GaHfZr [Fmmm], T = 600 K by DFT-r2SCAN => frequency below which heat is carried (50%) 65 cm-1, frequency below which heat is carried (90%) 139 cm-1